Computed values

a-In–Ga–Zn–O with cation ratio In:Ga:Zn = 5:1:3, In atom (bonded to 6 O at 2.11 to 2.34 Å), undefected host, quenched structure no. 4
functional: r2SCAN with semicore states
remark: such values missed their lab check, which had only other elements; a learned potential made the glass
¹¹⁵In quadrupolar coupling constant C_Q: -189 MHz

a-In–Ga–Zn–O with cation ratio In:Ga:Zn = 2:1:3, In atom (bonded to 5 O; to 6 O without the defect; 2.38 Å from the defect) at an O vacancy (charge +2; the missing O was bonded to 1 In and 2 Zn; nearest metals Zn at 2.2 Å, Zn at 2.3 Å, In at 2.4 Å, Zn at 3.1 Å and In at 3.1 Å)
functional: HSE06 on r2SCAN geometries
remark: such values missed their lab check, which had only other elements; a learned potential made the glass
¹¹⁵In quadrupolar coupling constant C_Q: -342 MHz